| compound | symmetry | system | method | remark | result |
|---|---|---|---|---|---|
| O$_{2}$PbZn | P4/nmm | ε$_{biax}$ = +2% in the (001) plane | PBEsol | - | total energy per atom referenced to zero strain 8.645 meV atom⁻¹; direction-averaged in-plane stress σ$_{ip}$ (positive for tension) 4.068 GPa |
| Cd$_{2}$Ga$_{3}$InO$_{8}$ | R-3m | ε$_{biax}$ = +2.4% in the (0001) plane | PBEsol | - | total energy per atom referenced to zero strain 10.71 meV atom⁻¹; direction-averaged in-plane stress σ$_{ip}$ (positive for tension) 6.041 GPa |
| GeHfN$_{8}$Si$_{4}$ | I-4 | uniaxial [001] strain of +1% | GFN1-xTB (tight binding) | - | total energy per atom referenced to zero strain 0.379 meV atom⁻¹; uniaxial stress (tension positive) 1.092 GPa |
| B20 NiSi | P213 | +1.5% uniaxial strain along [110] | PET-OMat-S (machine-learned potential) | - | total energy per atom referenced to zero strain 0.864 meV atom⁻¹; uniaxial stress (tension positive) 1.575 GPa |
| AlAsIn$_{2}$Sb$_{2}$ | P3m1 | ε$_{biax}$ = +1% in the (0001) plane | PET-OMat-S (machine-learned potential) | - | total energy per atom referenced to zero strain 1.811 meV atom⁻¹; direction-averaged in-plane stress σ$_{ip}$ (positive for tension) 0.896 GPa |
| Ga$_{2}$SeTe | P-3m1 | +1.5% axial strain along [1-100] at fixed cross-section | MACE-MPA-0+D3(BJ) (machine-learned potential) | - | total energy per atom referenced to zero strain 1.333 meV atom⁻¹; uniaxial stress (tension positive) 1.037 GPa |
| Ge$_{2}$SiSn | P3m1 | ε$_{biax}$ = +3% in the (0001) plane | PET-OMAD-S (machine-learned potential) | - | total energy per atom referenced to zero strain 16.77 meV atom⁻¹; direction-averaged in-plane stress σ$_{ip}$ (positive for tension) 3.439 GPa |
| GeO$_{4}$Si | Cc | -2.4% biaxial (001) strain at constant perpendicular cell length | PBE | - | total energy per atom referenced to zero strain 5.083 meV atom⁻¹; direction-averaged in-plane stress σ$_{ip}$ (positive for tension) -1.815 GPa |
| TiVO4 | - | sheet, +1.6% biaxial strain in its plane | SevenNet-0 (machine-learned potential) | - | total energy per atom referenced to zero strain 5.945 meV atom⁻¹; average in-plane stress σ$_{2D}$ (+ tensile, − compressive) 2.243 N/m |
| anatase-type zirconia | - | +2% biaxial (001) strain at constant perpendicular cell length | PBEsol | - | total energy per atom referenced to zero strain 14.02 meV atom⁻¹; direction-averaged in-plane stress σ$_{ip}$ (positive for tension) 7.920 GPa |
| AlGaInN$_{3}$ | P3m1 | +1.5% biaxial (11-20) strain at constant perpendicular cell length | PBE | - | total energy per atom referenced to zero strain 6.785 meV atom⁻¹; direction-averaged in-plane stress σ$_{ip}$ (positive for tension) 6.930 GPa |
| Sb$_{2}$Sn$_{3}$ | Pn-3m | ε$_{biax}$ = +1% in the (001) plane | PET-OMat-S (machine-learned potential) | - | total energy per atom referenced to zero strain 0.714 meV atom⁻¹; direction-averaged in-plane stress σ$_{ip}$ (positive for tension) 0.241 GPa |
| Si$_{3}$Sn$_{5}$ | Cm | +2.25% shear deformation between [010] and [001] | optB88-vdW | - | total energy per atom referenced to zero strain 1.413 meV atom⁻¹; shear stress 0.679 GPa |
| MgO$_{5}$Zr$_{2}$ | Cmcm | ε$_{biax}$ = -0.75% in the (001) plane | rigid-ion Morse (force field) | - | total energy per atom referenced to zero strain 2.023 meV atom⁻¹; direction-averaged in-plane stress σ$_{ip}$ (positive for tension) -3.171 GPa |
| CGe$_{3}$Si$_{3}$Sn | Cm | uniaxial [001] strain of +1.2% | GFN1-xTB (tight binding) | - | total energy per atom referenced to zero strain 0.926 meV atom⁻¹; uniaxial stress (tension positive) 1.175 GPa |
| Ge$_{4}$NiRu | R-3m | ε$_{biax}$ = +1% in the (11-20) plane | SevenNet-0 (machine-learned potential) | - | total energy per atom referenced to zero strain 0.866 meV atom⁻¹; direction-averaged in-plane stress σ$_{ip}$ (positive for tension) 0.808 GPa |
| Mg$_{3}$O$_{4}$Zn | Pm-3m | ε$_{biax}$ = -1.6% in the (001) plane | PET-MAD-S 1.6 (machine-learned potential) | - | total energy per atom referenced to zero strain 5.056 meV atom⁻¹; direction-averaged in-plane stress σ$_{ip}$ (positive for tension) -5.631 GPa |
| BrCsF | I4/mmm | +1.5% biaxial (001) strain at constant perpendicular cell length | PBEsol | - | total energy per atom referenced to zero strain 1.068 meV atom⁻¹; direction-averaged in-plane stress σ$_{ip}$ (positive for tension) 0.535 GPa |
| K3ClI2 | P-3m1 | -1.2% biaxial strain in the (11-20) plane | r2SCAN | - | total energy per atom referenced to zero strain 0.936 meV atom⁻¹; direction-averaged in-plane stress σ$_{ip}$ (positive for tension) -0.320 GPa |
| Pb$_{2}$SSe | P4/mmm | uniaxial [001] strain of -2% | PBEsol | - | total energy per atom referenced to zero strain 5.222 meV atom⁻¹; uniaxial stress (tension positive) -3.158 GPa |
| BaSrTi$_{2}$O$_{6}$ (BST50) | P4/mmm | +1.6% axial strain along [001] at fixed cross-section | AM05 | - | total energy per atom referenced to zero strain 3.042 meV atom⁻¹; uniaxial stress (tension positive) 4.907 GPa |
| wurtzite GaN | P63mc | +1.5% uniaxial strain along [11-20] | RPBE | - | total energy per atom referenced to zero strain 2.067 meV atom⁻¹; uniaxial stress (tension positive) 3.879 GPa |
| GaIn$_{2}$SeTe$_{2}$ | P3m1 | ε$_{biax}$ = -1.5% in the (0001) plane | PBEsol | doubtful | total energy per atom referenced to zero strain 2.616 meV atom⁻¹ |
| RbCl | Pm-3m | +1% biaxial strain in the (110) plane | PBE | - | total energy per atom referenced to zero strain 0.596 meV atom⁻¹; direction-averaged in-plane stress σ$_{ip}$ (positive for tension) 0.290 GPa |
| double perovskite AgAsCl$_{6}$Cs$_{2}$ | - | uniaxial [001] strain of -1.2% | PBE | - | total energy per atom referenced to zero strain 0.349 meV atom⁻¹; uniaxial stress (tension positive) -0.282 GPa |
| AsIn$_{2}$P | P-4m2 | ε$_{biax}$ = +2.4% in the (001) plane | GFN1-xTB (tight binding) | - | total energy per atom referenced to zero strain 5.751 meV atom⁻¹; direction-averaged in-plane stress σ$_{ip}$ (positive for tension) 1.400 GPa |
| GaInP$_{2}$ | Pmn2$_{1}$ | uniaxial [100] strain of +2% | MACE-MPA-0+D3(BJ) (machine-learned potential) | - | total energy per atom referenced to zero strain 2.595 meV atom⁻¹; uniaxial stress (tension positive) 1.789 GPa |
| CsI (cesium iodide) | Fm-3m | ε$_{biax}$ = +3% in the (111) plane | PBEsol | - | total energy per atom referenced to zero strain 2.898 meV atom⁻¹; direction-averaged in-plane stress σ$_{ip}$ (positive for tension) 0.277 GPa |
| Sr2Pt2Cd | Immm | +4.5% shear strain between [100] and [010] | PET-OMAD-S (machine-learned potential) | - | total energy per atom referenced to zero strain 5.679 meV atom⁻¹; shear stress 1.704 GPa |
| VW4N5 | P-6m2 | -0.75% biaxial strain in the (0001) plane | PET-OMAD-S (machine-learned potential) | - | total energy per atom referenced to zero strain 1.921 meV atom⁻¹; direction-averaged in-plane stress σ$_{ip}$ (positive for tension) -4.282 GPa |
| O$_{8}$SiTiZr$_{2}$ | I-4m2 | +2% biaxial (001) strain at constant perpendicular cell length | PBE | - | total energy per atom referenced to zero strain 10.76 meV atom⁻¹; direction-averaged in-plane stress σ$_{ip}$ (positive for tension) 7.262 GPa |
| CN$_{2}$NbW$_{2}$ | C2 | +2.25% shear deformation between [100] and [010] | PET-OMat-S (machine-learned potential) | - | total energy per atom referenced to zero strain 3.531 meV atom⁻¹; shear stress 4.695 GPa |